DFT results

1. VWGe2Si2 in P4mm: PET-OMAD-S (machine-learned potential) G_VRH 135.2 GPa, E_Hill 322.9 GPa, elastic constant C11 302.9 GPa, elastic constant C12 126.5 GPa, elastic constant C13 87.22 GPa, elastic constant C33 378.4 GPa
2. Ti4AuCu in P4/mmm, with the lattice vectors of Ti4NiCu: PBEsol mean density of states in a window of roughly ±0.2 eV centred on E_F 0.577 states/eV per atom, directionally averaged bare plasma frequency 3.211 eV, in-plane Drude plasma frequency 3.383 eV, Drude plasma energy ħω_p along the c axis 2.837 eV, directionally averaged resistivity–mean free path product 17.01 10⁻¹⁶ Ω m², basal-plane ρλ 15.04 10⁻¹⁶ Ω m²